Task: estimate the RS-DDH result for Lu3ScO6 [R-3].
Answer: calculated VBM–CBM gap 6.5 eV

Task: estimate the PBEsol result for YCuZnIn₂ [I4mm].
Answer: heat of formation -0.3 eV per atom

Q: What does r2SCAN give for kesterite-type Cu₂ZnSnS₄ (at p = 8 GPa)?
A: The harmonic mean of the directional hole effective masses is 0.364 m₀.

Q: What does HSE06 give for Co2AlSn2 [P-3m1] (+2% biaxial strain in the (10-10) plane)?
A: The cell volume per atom is 16 A^3/atom.

Task: estimate the rVV10 result for C₄H₁₂F₄O₂Se₂Sn₂ [P1̄] (+1.2% [100] uniaxial strain).
Answer: electron band mass 1.17 m₀

Task: estimate the HISS result for SrCaSnGeSe₄ [P2/m] (remark: doubtful: the cells may differ in a second way, such as a distortion that only some of them made, so their differences needn't come from the stated change).
Answer: calculated VBM–CBM gap 1.6 eV

Q: What does PET-MAD-S 1.6 (machine-learned potential) give for BaSrAl₄S₈ [C222] (biaxial ε_∥ = +2%, (100) plane)?
A: The cell volume per atom is 26 A^3/atom.

Task: estimate the PBEsol result for ZnPb₄S₂Se₃ [I4̄m2].
Answer: heat of formation -0.3 eV per atom

Q: What does PBEsol give for Cr2Ru [P-3m1] (remark: doubtful)?
A: The heat of formation is 0.2 eV per atom.

Task: estimate the HSE06 result for Al₃VO₇ [R3m].
Answer: crystal density 3.372 g/cm^3, nearest-neighbor distance averaged over all atoms 1.755 Å, lattice constant a 7.851 Å, c-axis lattice parameter 6.750 Å and average nearest-neighbor distance at the 5-coordinate Al site 1.864 Å

Task: estimate the AM05 result for WMnFeGa [P4̄3m].
Answer: heat of formation -0.2 eV per atom

Q: What does RS-DDH give for C₆H₁₀Cl₄N₄Ni [P1̄] (constrained to the C₆H₁₀Cl₄N₄Pt lattice)?
A: The calculated lowest direct bandgap is 5.563 eV.

Task: estimate the HSE06 result for VRe₃Te₈ [R3̄m] (constrained to the VMn₃Te₈ lattice).
Answer: maximum local spin moment 1.738 μB

Q: What does HSE06 give for Rb₂KAu₃Bi₂ [R3̄m] (under +1.5% shear between [0001] and [112̄0])?
A: The calculated lowest direct bandgap is 1.604 eV, the strain-induced change in total energy is -0.832 meV per atom and the shear stress σ_s is 0.090 GPa.

Task: estimate the rVV10 result for VW₃S₇Te [P3m1].
Answer: elastic stiffness c13 13.22 GPa, elastic stiffness c33 56.92 GPa, elastic stiffness c44 12.54 GPa, maximum local spin moment 0.786 μB and ν_H 0.244

Task: estimate the HSE06 result for Tl₄CdHgSi₂Se₈ [P4̄2m] (remark: doubtful: it includes the strain energy of another functional's geometry).
Answer: heat of formation -0.5 eV per atom

Q: What does SevenNet-l3i5+D3(BJ) (machine-learned potential) give for C6H9BF3NO [P21/c]?
A: The G_H is 6.65 GPa, the Hill-averaged Young's modulus is 16.89 GPa and the ν_H is 0.271.

Q: What does DSH give for CCl3F3Si [C2/m] (at 1 GPa)?
A: The calculated VBM–CBM gap is 10.6 eV.

Task: estimate the PBEsol result for KLaTi₂O₆ [Fm3̄m] (remark: without LO-TO splitting).
Answer: highest Γ-point phonon frequency 836 cm-1

Task: estimate the PBEsol result for FrCrTe₂ [R3̄m] (remark: without LO-TO splitting).
Answer: highest Γ-point phonon frequency 214 cm-1

Task: estimate the LDA result for Mg₂Mn₄Se₄TeS [Cm] (remark: doubtful: it includes the strain energy of another functional's geometry).
Answer: heat of formation -0.3 eV per atom

Task: estimate the PET-OMat-S (machine-learned potential) result for Ca₃Cu₂O₄Cl₂ [I4/mmm] (biaxially strained by +2% in the (100) plane, cell otherwise fixed).
Answer: strain-induced change in total energy 4.899 meV per atom and direction-averaged in-plane stress σ_ip (positive for tension) 2.531 GPa

Q: What does r2SCAN give for rock-salt BaO [Fm-3m] (+1.5% shear strain between [001] and [110]) (remark: doubtful)?
A: The electron band mass is 0.50 m₀.
In the lab, unstrained BaO (phase not stated) shows an electron mass of 0.59 m_e (600 K, Hall mobility).

Q: What does SG4 give for LiAg₂TaSe₄ [I4̄] (-3% [100] uniaxial strain)?
A: The strain-induced change in total energy is 1.564 meV per atom and the σ (uniaxial, tension positive) is -0.632 GPa.